First-principles data

[HSE06 + spin-orbit coupling] LaY2TaO7 [Cmcm, orthorhombic], electrons as charge carriers: 300 K Seebeck coefficient when doped to 1e+18 carriers per cubic centimeter = -603 μV/K, 300 K Seebeck coefficient when doped to 1e+19 carriers per cubic centimeter = -407 μV/K, 300 K Seebeck coefficient when doped to 1e+20 carriers per cubic centimeter = -225 μV/K, 300 K Seebeck coefficient when doped to 1e+21 carriers per cubic centimeter = -68 μV/K
[HSE06 + spin-orbit coupling] orthorhombic Bi2Se3 [Pnma], electrons: 300 K Seebeck coefficient when doped to 1e+18 carriers per cubic centimeter = -487 μV/K, 300 K Seebeck coefficient when doped to 1e+19 carriers per cubic centimeter = -291 μV/K, 300 K Seebeck coefficient when doped to 1e+20 carriers per cubic centimeter = -111 μV/K, 300 K Seebeck coefficient when doped to 1e+21 carriers per cubic centimeter = -30 μV/K